Simulation summary

formula	space group	functional	remark	result	expt.
CrNb10VAsTe15	Pm	r²SCAN	-	shear elastic modulus 33 GPa; E-modulus 83 GPa	-
Zr8Pb5C6	P-6m2	r²SCAN	-	volume 18.5 Å³ per atom	-
MnIn16GeAs6Se36	P1	r²SCAN+rVV10	-	bulk modulus B 27 GPa	-
TaV2C2(01-15) surface	R-3m	r²SCAN	-	WF 4.12 eV	-
RbAgZrSeS2	Pnma	DD-RSH-CAM with spin-orbit coupling	-	calculated bandgap 1.63 eV	-
Hf3Pt2CuIn2Sb	I-4m2	r²SCAN	-	bulk modulus B 135 GPa	-
AlHI2	P2_1	r²SCAN+rVV10	-	bulk modulus B 8 GPa	-
Ca3N2	C2/m	r²SCAN	-	formation energy from the elements -0.90 eV per atom	Ca3N2 (Ia-3): formation enthalpy = -431 kJ/mol (298 K)
CsLi4BaSrLaAl12N16(101) surface	I-4	r²SCAN	may be polar	specific surface energy 1.54 J/m²	-
K2S	P-6	r²SCAN+rVV10	-	density 1.98 g/cm3; E_compound − E_competing phases 47 meV per atom; crystal binding energy relative to isolated atoms 2.86 eV per atom	K2S (Fm-3m): cohesive energy = 2.89 eV per atom (heats of formation); K2S (fluorite, Fm-3m): density = 1.81 g/cm³ (pycnometric)
LiCaMg3N3	R3m	HSE06	-	calculated bandgap 3.28 eV	-
Gd10Lu3Sc3O24	R-3	HSE06	-	calculated bandgap 5.12 eV	-